DFT results

At the HSE06 hybrid DFT level, a complex of gallium-site manganese and nitrogen-site fluorine (Mn_Ga–F_N) in wurtzite GaN (space group P6_3mc, #186) (charge -1, spin 5/2, about C1 symmetry, nucleus: Ga with 4 N at 1.91 to 1.97 Å, 3.15 Å from the atom with the most spin) (remark: the isotropic part lacks core polarization) shows a smallest-magnitude principal value of the ⁶⁹Ga hyperfine tensor of 7.59 MHz, an intermediate-magnitude principal value of the ⁶⁹Ga hyperfine tensor of 8.47 MHz and a ⁶⁹Ga principal hyperfine coupling constant (largest in magnitude) of 9.91 MHz.